{"formula": "germanium(IV) oxide", "sg": "Pnma", "xc": "DD-RSH-CAM with spin-orbit coupling", "calculated E_g^dir − E_g (DD-RSH-CAM) [eV]": 0.19}